Calculated properties

Calculations on trigonal ordered PtS₁.₅Se₀.₅ [P3m1] with MACE-MPA-0+D3(BJ) (machine-learned potential) yield a mean atomic volume of 20 Å3/atom.